First-principles data

At the ωB97M-V//ωB97X-D3(BJ) level, gaseous IrF(NH2)⁺ (triplet, cation of: amidofluoroiridium) (remark: the singlet is spin-contaminated, so the true gap is probably about twice this) shows an electronic energy of the singlet relative to the triplet of 0.24 eV. At the r²SCAN+rVV10 level, an I atom (in HfI3; bonded to Hf; accepting 2 H bonds from O; one of 3 alike) of the adsorbed product of the step O-H* + HfI4 → O-HfI3* + HI on hydroxylated α-Al<sub>2</sub>O<sub>3</sub>(0001) slab carrying 15.3 bridging OH groups per square nanometer of surface (surface coverage 0.73 nm⁻²) (remark: the product may have lower forms) shows a bond length I-Hf of 2.91 Å, a shortest hydrogen-bond length from H to its acceptor (accepted from O) of 2.84 Å and a height above the adsorbate-free surface's top heavy atom of 3.0 Å. According to HISS, a Ge DB (Si3≡Ge•) near the relaxed-Si<sub>0.75</sub>Ge<sub>0.25</sub>(001)/SiO<sub>2</sub> interface (0.5 Å into the Si0.75Ge0.25 from interface 2, total charge 0, reaction: Ge• + H2 → Ge-H + H) (remark: one path at one site in one model; the released atom ends up bonded, not free; the same calculation in HSE06 missed its lab check) has an energy of the transition state relative to the neutral dangling bond alone and H2 in the gas of 1.19 eV, an energy of the final state relative to the neutral dangling bond alone and H2 in the gas of 0.04 eV and a reaction energy from separated reactants to separated products of 1.16 eV. At the RPBE//rev-vdW-DF2 level, a Cp adlayer on Al-terminated Al<sub>3</sub>Ta(110) (slab cell with a surface area of 1.86 nm²) (remark: not checked against measurements) shows a mean formation energy per adsorbate (0.5 per nm², against CH4(g) and H2(g)) of 6.17 eV, a mean formation energy per adsorbate (1.1 per nm², against CH4(g) and H2(g)) of 6.19 eV, a mean formation energy per adsorbate (1.6 per nm², against CH4(g) and H2(g)) of 6.24 eV, a mean formation energy per adsorbate (2.2 per nm², against CH4(g) and H2(g)) of 6.27 eV, a mean formation energy per adsorbate (2.7 per nm², against CH4(g) and H2(g)) of 6.53 eV and a mean formation energy per adsorbate (3.2 per nm², against CH4(g) and H2(g)) of 6.72 eV. According to ωB97M-V//r²SCAN+rVV10, the reaction O-H* + Ru(dmbd)(CO)3 → O-Ru(CO)3(dmbd·H)* (Ru(dmbd)(CO)3 = tricarbonyl(2,3-dimethylbutadiene)ruthenium) at a full inhibitor layer of trimethoxy(propyl)silane (bound by Si(nPr)(OMe)3 + H* → SiC5H13O2* + CH4O; 2.8 per nm²) on a-SiO<sub>2</sub> with a surface OH coverage of 4.1 per nm² (in-plane cell area 1.45 nm²) (remark: not checked against measurements; from a constrained structure, not a true saddle; one patch of a glass that a learned potential made; the slab has a lower form) has a transition-state energy (relative to the separated reactants) of 4.61 eV and an activation barrier (from the adsorbed state) of 5.27 eV. At the r²SCAN + SOC + Boltzmann transport with a constant mean free path level, molybdenum (r²SCAN geometry) (remark: not checked against measurements) shows a transverse orbital magnetoresistance Δρ/ρ (averaged over three axes, with field times mean free path at 100 T nm) of 0.49 %, a transverse orbital magnetoresistance Δρ/ρ (averaged over three axes, with field times mean free path at 1000 T nm) of 25 %, a longitudinal orbital magnetoresistance Δρ/ρ (averaged over three axes, with field times mean free path at 100 T nm) of 0.045 % and a longitudinal orbital magnetoresistance Δρ/ρ (averaged over three axes, with field times mean free path at 1000 T nm) of 1.3 %. At the ωB97X-D3(BJ) level, the gas-phase silylation Cu(Me-amd) + SiH4 → Cu(SiH3) + HMe-amd (HMe-amd: N,N'-dimethylacetamidine, Me-amd: N,N'-dimethylacetamidinate) shows an activation entropy at 298 K and 1 bar (from separated reactants, singlet path) of -154.0 J/(mol K) and a zero-point contribution to the activation enthalpy (from separated reactants, singlet path) of -0.3 kJ/mol. According to HISS, a stack of orthorhombic Hf0.5Zr0.5O2(100) on amorphous Al2O3 (heterointerface 2) (remark: one small model of the interface; the same calculation in HSE06 missed its lab check) has a valence band offset (VBM of orthorhombic Hf0.5Zr0.5O2 less that of amorphous Al2O3) of -0.47 eV and a conduction band offset (CBM of amorphous Al2O3 less that of orthorhombic Hf0.5Zr0.5O2) of 0.54 eV.